crystal	symmetry	theory	reflectance (450 nm) [%]	reflectance (550 nm) [%]	reflectance (633 nm) [%]	reflectance (650 nm) [%]
monoclinic AgPtSr	#14	r²SCAN	42	44	45	45